| crystal | space group | system | functional | remark | result |
|---|---|---|---|---|---|
| scission of surface-bound CCCC into surface-bound CCC and a carbon adatom on Rh(211) | - | - | r2SCAN+rVV10//rev-vdW-DF2 | the same calculation in rev-vdW-DF2 missed its lab check; the slab's lower magnetic state isn't used | activation barrier from the adsorbed reactant 1.16 eV |
| the gas-phase dissociative electron attachment e⁻ + CH2ClI → CH2I + Cl⁻ | - | - | PBE0-D3(BJ)//ωB97X-D3(BJ) | not checked against measurements | thermochemical threshold energy at 0 K -0.19 eV |
| ordered Ga$_{0.125}$Al$_{0.875}$N | Cm, monoclinic | tungsten dopant on an aluminum site (W$_{Al}$), chemically ordered alloy, 4b site, 4 N neighbors, mean bond length 1.89 Å | DD-RSH-CAM | spin-orbit coupling matters here, and is left out; less sure for a partly filled d or f shell | transition level above valence band (+3/+2) 2.01 eV; transition level below conduction band (+3/+2) 3.98 eV; transition level above valence band (+2/+1) 2.65 eV; transition level below conduction band (+2/+1) 3.34 eV; transition level above valence band (+1/0) 4.47 eV; transition level below conduction band (+1/0) 1.51 eV |
| bare Cu(111) surface | - | reaction RuO4 → RuO4* (between the inhibitors) at a full inhibitor layer of butanoic acid (bound by nPrCOOH → C4H7O2* + ½ H2; 6.1 per nm²), slab cell with a surface area of 1.48 nm² | rev-vdW-DF2//r2SCAN+rVV10 | not checked against measurements; the inhibitors move aside, over an unknown barrier; the top may be a constrained point on the way into the layer | transition-state energy (relative to the separated reactants) 1.30 eV |
| the aqueous equilibrium [Cr(C2H3N3)(H2O)5]³⁺ ⇌ [Cr(C2H3N3)(OH)(H2O)4]²⁺ + H⁺ | - | ligand, in any protonation state: 1,2,4-triazole | ωB97M-V/SMD//B3LYP-D4 with no outer waters and a literature proton hydration energy | this method missed its lab check; the method's mean absolute error on like measurements is 4.1 log units | pKa at 25 °C -4.9; standard Gibbs energy of reaction at 25 °C -27.8 kJ/mol |
| gaseous MoFCl4 | - | name: tetrachlorofluoromolybdenum | ωB97X-D3(BJ) | - | Mo-F distance 1.799 Å; shortest Mo-Cl distance (center to ligand) 2.208 Å; longest Mo-Cl distance (center to ligand) 2.284 Å; smallest Cl-Mo-Cl angle 91 degrees; largest Cl-Mo-Cl angle 177 degrees; smallest Cl-Mo-F angle 88 degrees |
| bare tungsten(110) versus amorphous SiO$_2$, OH coverage 4.1 nm⁻² | - | initial uptake of bis(cyclopentadienyl)dimethylhafnium after the inhibitor butanal (100 Pa; a layer with a one-molecule gap in each cell wherever it stays), partial pressure of the precursor: 10 Pa | transition-state theory on rev-vdW-DF2//r2SCAN+rVV10 (no better than guessing on published processes) | this method missed its lab check on sticking probabilities; first steps on ideal surfaces, not a film's selectivity; one patch of a glass that a learned potential made; the slab has a lower form; this approach missed its lab check on selectivity; uptake on W(110) is rough | log10 of the uptake rate on W(110) over that on SiO2 (150 °C) -3.9; log10 of the uptake rate on W(110) over that on SiO2 (250 °C) -4.3 |
| aqueous conversion of [Pd(C6H4N3)(H2O)3]⁺ (square planar, singlet, ligand bound by 1 ring N) to [Pd(C6H5N3)(OH)(H2O)2]⁺ (square planar, singlet, ligand bound by 1 ring N, protonated at ring N) | - | balanced by liquid water; ligand, in any protonation state: benzotriazole | LC-ωPBE-D3(BJ)/SMD//B3LYP-D4 with no outer waters | not checked against measurements | standard Gibbs energy change at 25 °C -8.3 kJ/mol |
| β-silicon nitride | - | mercury dopant on a silicon site (Hg$_{Si}$), M$_{tot}$ = 2 μ_B at q = 0, M$_{tot}$ = 1 μ_B at q = -1 | DFT (r2SCAN) | such values missed their lab check | effective phonon energy (charge 0, along the 0/-1 configuration coordinate) 36 meV; relaxation energy (charge -1, from the geometry of charge 0) 0.51 eV; Huang Rhys factor (charge -1, from the geometry of charge 0) 9.1; effective phonon energy (charge -1, along the 0/-1 configuration coordinate) 41 meV; emission width at 0 K (electron capture at charge 0) 0.46 eV |
| gas-phase dissociative electron attachment e⁻ + MePO3H2 → CH2P(O)(OH)2⁻ + H | - | parent molecule: methylphosphonic acid | PBE0-D3(BJ)//ωB97X-D3(BJ) | not checked against measurements | thermochemical threshold energy at 0 K 2.54 eV |
| gaseous Rh(Me-amd) | - | name: (N,N'-dimethylacetamidinato)rhodium | B2GP-PLYP-D3(BJ)//ωB97X-D3(BJ) | not checked against measurements; a ground state's spin is unsure | anion vertical detachment energy 0.54 eV |
| detachment of PF$_2$ from surface-bound Ru(PF$_2$), with both PF$_2$ and Ru staying adsorbed, on Ru(0001) | - | - | harmonic transition-state theory on optB88-vdW//rev-vdW-DF2 | the same calculation in rev-vdW-DF2 missed its lab check on barriers; the saddle has no imaginary mode on a rigid slab | log10 of the forward rate constant in s⁻¹ (200 °C) 7.9; log10 of the forward rate constant in s⁻¹ (300 °C) 8.7; log10 of the forward rate constant in s⁻¹ (400 °C) 9.2; log10 of the backward rate constant in s⁻¹ (300 °C, per site at unit coverages) 7.7 |
| polar orthorhombic (Pca21) ZrO2 with Y on 12.5% of the cation sites and Mo on 6.25% of the cation sites | - | stress-free, one quasi-random Zr26Y4Mo2O64 cell, uniform polarization reversal through the tetragonal structure | DFT (PBEsol) | the same calculation in r2SCAN+rVV10 missed its lab check; probably an upper bound; real films switch at far lower fields | intrinsic coercive field from the path's steepest slope (forward) 9.0 MV/cm; intrinsic coercive field from the path's steepest slope (backward) 10.2 MV/cm |
| dissociation of adsorbed SiCl$_3$I into SiCl$_2$I* and Cl* on Si-terminated t-MoSi$_2$(112) (tetragonal) | - | - | rev-vdW-DF2 | - | Si-Cl distance in the transition state (breaking bond) 2.30 Å; magnitude of the transition state's imaginary frequency (rigid slab) 90 cm-1; net Bader charge on the adsorbate in the transition state -0.49 e; zero-point correction to the forward barrier -0.05 eV |
| alpha-alumina | R-3c, rhombohedral | carbon dopant on an aluminum site (C$_{Al}$), charge +3, spin 1, about C1 symmetry, nucleus: O with 3 Al at 1.88 to 2.00 Å, with the most spin, mean of 2 alike | DD-PBE0 on HSE06 geometries | - | isotropic ¹⁷O hyperfine coupling a -29.4 MHz; axial ¹⁷O hyperfine coupling b (A∥ = a + 2b) -61.4 MHz; quadrupole coupling eQVzz/h of ¹⁷O -12.8 MHz; net spin on the atom (in its Voronoi cell) 0.793 electrons |
| amorphous SiO2 with 4.1 OH per nm² | - | methoxo(methyl)bis(methylcyclopentadienyl)hafnium adsorbed on a full inhibitor layer of bis(dimethylamino)dimethylsilane (bound by SiMe2(NMe2)2 + H* → SiC4H12N* + C2H7N; 2.1 per nm²), less one molecule per cell,, 1.45 nm² cell, gas at 10 Pa | transition-state theory on HSE06-D3(BJ)//r2SCAN+rVV10 | not checked against measurements; one patch of a glass that a learned potential made; the reference layer relaxed to a lower form; the slab has a lower form; with estimated vibrations | log10 of the equilibrium fractional coverage by the intact molecule, ignoring reactions (250 °C) -5.9 |